A cadmium substitutional on gallium (CdGa) in hexagonal SrPtGa in #187 (1 in 8) was studied in mBEEF, where its near-Fermi-level density of states (DOS, window half-width ≈ 0.4 eV) equals 0.556 states/eV per atom. A neutral Al-on-P antisite in Zr6Al2P in P31m (54-atom cell) was studied in r²SCAN, where its near-Fermi-level density of states (DOS, window half-width ≈ 0.4 eV) equals 0.961 states/eV per atom. An indium substitutional on zinc (InZn) in tetragonal AgZn₂MnS₄ in #121 (1 in 8) was studied in HSE12, where its near-Fermi-level density of states (DOS, window half-width ≈ 0.4 eV) equals 0.190 states/eV per atom, its spin polarisation near the Fermi level equals 95.35 %, its net spin magnetic moment per cell equals 17 μB and its maximum site-projected spin moment equals 4.381 μB. An indium substitutional on tin (InSn) in rhombohedral AuCu₅Sn₆ in #148 (1 in 12) was studied in optB88-vdW, where its near-Fermi-level density of states (DOS, window half-width ≈ 0.4 eV) equals 0.328 states/eV per atom. Within r²SCAN+SOC, Ni4AuIn in F-43m (remark: not the ground state; doubtful) is found to have a near-Fermi-level density of states (DOS, window half-width ≈ 0.4 eV) of 0.999 states/eV per atom. Within r²SCAN+D3(BJ), Sr2Zn5Sn3 in P4mm is found to have a near-Fermi-level density of states (DOS, window half-width ≈ 0.4 eV) of 0.247 states/eV per atom. Within MGGAC, P substituting for B in Co2B in I4/mcm (25% P) is found to have a near-Fermi-level density of states (DOS, window half-width ≈ 0.4 eV) of 0.690 states/eV per atom, a spin polarisation near the Fermi level of -58.77 %, a net spin magnetic moment per cell of 10.1 μB and a maximum site-projected spin moment of 1.369 μB. Within HSEsol, a neutral nickel antisite on the copper site (NiCu) (site 2 of 2) in tetragonal Ti₂IrNiCu₂Al₂ in #115 (32-atom cell) is found to have a near-Fermi-level density of states (DOS, window half-width ≈ 0.4 eV) of 0.433 states/eV per atom. The neutral molybdenum self-interstitial (Moᵢ) in monoclinic NbMo₃S₇Se in #6 (24-atom cell) was studied in BEEF-vdW (remark: doubtful: the cells may differ in a second way, such as a distortion that only some of them made, so their differences needn't come from the stated change), where its near-Fermi-level density of states (DOS, window half-width ≈ 0.4 eV) equals 0.257 states/eV per atom. Within GFN1-xTB (tight binding), trigonal GeSi₃C₃Sn in #156 is found to have a near-Fermi-level density of states (DOS, window half-width ≈ 0.4 eV) of 0.100 states/eV per atom, a Voigt–Reuss–Hill shear modulus of 68.39 GPa, a Hill Young's modulus EH of 176.2 GPa, a C11 of 229.9 GPa, a C12 of 77.53 GPa and a C13 of 86.12 GPa. Within HSE06, a tin substitutional on aluminum (SnAl) (8-fold site) in rhombohedral LaPt₄Al₃ in #166 (1 in 21) is found to have a near-Fermi-level density of states (DOS, window half-width ≈ 0.4 eV) of 0.236 states/eV per atom. Within LDA, a phosphorus substitutional on selenium (PSe) (site 1 of 3) in rhombohedral La₈Ge₃Se₅ in #166 (1 in 10) is found to have a near-Fermi-level density of states (DOS, window half-width ≈ 0.4 eV) of 0.286 states/eV per atom. monoclinic WSi₇C₈ in #6 was studied in OFR2, where its near-Fermi-level density of states (DOS, window half-width ≈ 0.4 eV) equals 0.148 states/eV per atom. Within r²SCAN+SOC, a neutral vacancy on the gallium sublattice (VGa) (4-fold site) in orthorhombic Sr₂Pt₄Ga₃Bi in #21 (30-atom cell) is found to have a near-Fermi-level density of states (DOS, window half-width ≈ 0.4 eV) of 0.450 states/eV per atom. A neutral vacancy on the tungsten sublattice (VW) in tetragonal Ta₄WRu₃ in #139 (32-atom cell) was studied in r²SCAN-L, where its near-Fermi-level density of states (DOS, window half-width ≈ 0.4 eV) equals 0.801 states/eV per atom. A nickel substitutional on copper (NiCu) (site 4 of 5) in monoclinic CoCu₇ in #10 (1 in 28) was studied in r²SCAN+rVV10, where its near-Fermi-level density of states (DOS, window half-width ≈ 0.4 eV) equals 0.429 states/eV per atom, its spin polarisation near the Fermi level equals -32.55 %, its net spin magnetic moment per cell equals 7.543 μB and its maximum site-projected spin moment equals 1.888 μB. Neutral interstitial boron (Bᵢ) in tetragonal Mn₂Fe₂Co in #139 (25-atom cell) was studied in r²SCAN (remark: doubtful), where its near-Fermi-level density of states (DOS, window half-width ≈ 0.4 eV) equals 0.589 states/eV per atom, its spin polarisation near the Fermi level equals 5.59 %, its net spin magnetic moment per cell equals 47.66 μB and its maximum site-projected spin moment equals 3.069 μB. Within r²SCAN-L, a tin substitutional on aluminum (SnAl) (next to 6 Al and 6 Cu) in rhombohedral NiCu₂Al₂ in #160 (1 in 14) is found to have a near-Fermi-level density of states (DOS, window half-width ≈ 0.4 eV) of 0.483 states/eV per atom. Within LDA, tetragonal CsRbCd₂Sb₂ in #99 is found to have a near-Fermi-level density of states (DOS, window half-width ≈ 0.4 eV) of 0.132 states/eV per atom. Within PBEsol, a neutral gold antisite on the tin site (AuSn) in tetragonal Pt₆AuSn in #123 (32-atom cell) is found to have a near-Fermi-level density of states (DOS, window half-width ≈ 0.4 eV) of 0.904 states/eV per atom. trigonal NiAuAgIn₂ in #156 was studied in HSE06, where its near-Fermi-level density of states (DOS, window half-width ≈ 0.4 eV) equals 0.383 states/eV per atom. A silicon substitutional on germanium (SiGe) in L12 Fe₃Ge (25% Si) was studied in LDA, where its near-Fermi-level density of states (DOS, window half-width ≈ 0.4 eV) equals 0.938 states/eV per atom, its spin polarisation near the Fermi level equals -55.11 %, its net spin magnetic moment per cell equals 25.5 μB and its maximum site-projected spin moment equals 2.209 μB. Within r²SCAN, a neutral Bi interstitial in BaOsBiO6 in P312 (27-atom cell) is found to have a near-Fermi-level density of states (DOS, window half-width ≈ 0.4 eV) of 0.137 states/eV per atom, a spin polarisation near the Fermi level of 76.82 % and a net spin magnetic moment per cell of 6 μB. Within PBEsol, a gold substitutional on palladium (AuPd) in β-PdCu (1 in 16) (remark: doubtful) is found to have a near-Fermi-level density of states (DOS, window half-width ≈ 0.4 eV) of 0.890 states/eV per atom. A gallium substitutional on zinc (GaZn) (site 1 of 2) in monoclinic Ag₆Zn₆Sn in #12 (1 in 12) was studied in LDA, where its near-Fermi-level density of states (DOS, window half-width ≈ 0.4 eV) equals 0.250 states/eV per atom. tetragonal Fe₂SSe in #99 was studied in rev-vdW-DF2 (remark: doubtful), where its near-Fermi-level density of states (DOS, window half-width ≈ 0.4 eV) equals 0.708 states/eV per atom. Within r²SCAN+SOC, hexagonal Zr₆GaAl in #187 is found to have a near-Fermi-level density of states (DOS, window half-width ≈ 0.4 eV) of 0.837 states/eV per atom. Within r²SCAN, orthorhombic Nb₂TiVO₈ in #65 is found to have a near-Fermi-level density of states (DOS, window half-width ≈ 0.4 eV) of 0.348 states/eV per atom, a spin polarisation near the Fermi level of 63.60 % and a maximum site-projected spin moment of 1.834 μB. ZrTiSe4 in P2/m was studied in GFN1-xTB (tight binding), where its near-Fermi-level density of states (DOS, window half-width ≈ 0.4 eV) equals 1.212 states/eV per atom. Within PBEsol, a neutral vacancy on the magnesium sublattice (VMg) in cubic MgGa₃ in #221 (32-atom cell) (remark: doubtful) is found to have a near-Fermi-level density of states (DOS, window half-width ≈ 0.4 eV) of 0.423 states/eV per atom. Within r²SCAN, a silver substitutional on magnesium (AgMg) in hexagonal Ca₂MgZn₃ in #194 (1 in 6) is found to have a near-Fermi-level density of states (DOS, window half-width ≈ 0.4 eV) of 0.501 states/eV per atom. Within LDA, a tin substitutional on cobalt (SnCo) in tetragonal Ta₂Co in #140 (1 in 8) is found to have a near-Fermi-level density of states (DOS, window half-width ≈ 0.4 eV) of 0.971 states/eV per atom.